wurtzite ZnO [P63mc], N on O's site next to S on O's site, charge +2, C1 symmetry, local vibrational mode: the 4th highest of 4, an asymmetric Zn-S-Zn stretch, in a phonon gap / r2SCAN / mode kinetic energy fraction on the defect S: 0.39 / fraction of the mode's kinetic energy on a Zn atom 2.03 Å from the defect's N atom: 0.12 / fraction of the mode's kinetic energy on a Zn atom 2.02 Å from the defect's N atom: 0.07 / fraction of the mode's kinetic energy on a Zn atom 2.35 Å from the defect's S atom: 0.05 / mode kinetic energy fraction on the defect N: 0.04 / fraction of the mode's kinetic energy on a Zn atom 2.07 Å from the defect's N atom: 0.03